PdCu5TiY (Pmm2, no. 25) / SevenNet-l3i5 (machine-learned potential) / bulk modulus: 113 GPa
Ni5Pt6P (Immm, no. 71), Pd replacing Ni (site 3 of 3), 20% Pd-doped / GGA-PBEsol / density of states within about 0.4 eV of the Fermi level: 1.266 states/eV per atom / spin polarisation near the Fermi level: -33.59 % / net spin moment of the cell: 3.466 μB / largest spin moment on one atom: 0.708 μB
GdLuO3 (Pnma), (001) surface, 11.2 Å film / HISS / largest spin moment on one atom: 6.933 μB
BiSnAg (1 1 0) surface (I4mm, no. 107), 11.9 Å thick film / r²SCAN / density of states within about 0.2 eV of the Fermi level: 0.368 states/eV per atom
RuKO3 (0 1 0) surface (P21/c, no. 14), 8.2 Å thick film / r²SCAN+D3(BJ)-ATM / theoretical band gap: 0.92 eV
NiMn3 (10-10) surface (P63/mmc, no. 194), 12.8 Å thick film / GGA-PBEsol / density of states within about 0.2 eV of the Fermi level: 0.821 states/eV per atom
PdRh2Ru (R-3m, no. 166) / optB86b-vdW / density of states within about 0.2 eV of the Fermi level: 1.046 states/eV per atom / mean Fermi velocity: 4.942 10⁵ m/s
ZnCdI4 (P-4m2, no. 115), Br replacing I (next to 2 Cd), 1-in-16 replacement / DSH / theoretical widest gap near the Fermi level: 4.224 eV / theoretical gap between filled and empty levels: 4.224 eV
CoMoGe (Pnma, no. 62) / r²SCAN+rVV10 / formation energy: -0.08 eV per atom
AgLa2Si, thin film exposing the (010) face, with a thickness of about 9 Å, orientation given in the ordered crystal's own axes / LDA / work function: 3.17 eV
NiBa2F6 (P-3m1, no. 164) / DD-PBE0 / theoretical band gap: 9.39 eV
Ni3Rh (1 0 0) surface (I4/mmm, no. 139), 3.5 Å thick film / r²SCAN / density of states within about 0.2 eV of the Fermi level: 1.232 states/eV per atom / spin polarisation near the Fermi level: -75.74 % / largest spin moment on one atom: 1.055 μB
ZnMgO2 (P-421m, no. 113) / r²SCAN / lattice constant a: 4.556 Å / lattice constant c: 9.105 Å
Sc2BiO (P4/nmm) / r²SCAN-L / density of states within about 0.4 eV of the Fermi level: 0.469 states/eV per atom
CuAu4 (1 0 0) surface (I4/m, no. 87), 12.8 Å thick film / vdW-DF-cx / density of states within about 0.2 eV of the Fermi level: 0.266 states/eV per atom
Y2SiSe (0 0 1) surface (I41/amd, no. 141), 8.6 Å thick film / r²SCAN+SOC / work function: 3.61 eV